Calculated properties

According to rev-vdW-DF2, Sr4PtAu in P4/mmm has a formation enthalpy of -0.60 eV per atom.
According to AM05, La2Au4Zn2GaSn in C222 (remark: doubtful: it includes the strain energy of another functional's geometry) has a formation enthalpy of -0.60 eV per atom.
At the PBEsol level, In3GaPSb3 in Amm2 shows a formation enthalpy of -0.05 eV per atom.
According to optB86b-vdW, Hf3Co2Cu in P4/mmm has a formation enthalpy of -0.33 eV per atom.
At the r2SCAN+rVV10 level, Mg3PtSi3Ge2 in P-62m shows a formation enthalpy of -0.17 eV per atom.
At the PBEsol level, La2PtNiZn4 in Amm2 shows a formation enthalpy of -0.53 eV per atom.
According to LDA, Sr2TaNbO7 in Cm (remark: doubtful: it includes the strain energy of another functional's geometry) has a formation enthalpy of -3.26 eV per atom.
At the AM05 level, Hf2CSe in R3m (remark: doubtful: it includes the strain energy of another functional's geometry) shows a formation enthalpy of -1.24 eV per atom.
At the HSE06 level, Cd2Zn3S3Te2 in R3m (remark: doubtful: it includes the strain energy of another functional's geometry) shows a formation enthalpy of -0.69 eV per atom.
According to HSE06, ZrAgAl in P-6m2 (remark: doubtful: it includes the strain energy of another functional's geometry) has a formation enthalpy of -0.32 eV per atom.
At the r2SCAN level, ZrTi2CuGa2 in I4/mmm shows a formation enthalpy of -0.38 eV per atom.
According to r2SCAN+SOC, MgMo2Pt3 in P4/mmm has a formation enthalpy of -0.44 eV per atom.
At the PBEsol level, In4Ga3P3As4 in R3m shows a formation enthalpy of -0.23 eV per atom.
According to PBEsol, BaCaPd2O6 in Amm2 has a formation enthalpy of -1.47 eV per atom.
At the LDA level, Rh2CdCu3 in Cmmm shows a formation enthalpy of 0.08 eV per atom.
According to PBEsol, Ga5P3Sb2 in R3m has a formation enthalpy of -0.22 eV per atom.
According to optPBE-vdW, tetradymite-type Sb2SeTe2 in R-3m has a formation enthalpy of -0.20 eV per atom.
At the rev-vdW-DF2 level, Hf2BC in Amm2 shows a formation enthalpy of -0.56 eV per atom.
According to HSE06, Mg2Ir2Al in Immm (remark: doubtful: it includes the strain energy of another functional's geometry) has a formation enthalpy of -0.59 eV per atom.
According to PBEsol, Ba2Mg3CdGe4 in C222 has a formation enthalpy of -0.49 eV per atom.
At the PBEsol level, MgTiZr2C in P4/mmm shows a formation enthalpy of -0.36 eV per atom.
According to r2SCAN+SOC, MgTiCu4 in F-43m has a formation enthalpy of -0.07 eV per atom.
According to LDA, NbOI2 in C2 (remark: doubtful) has a formation enthalpy of -1.65 eV per atom.
According to LDA, In4AlAs2Sb3 in Imm2 has a formation enthalpy of -0.16 eV per atom.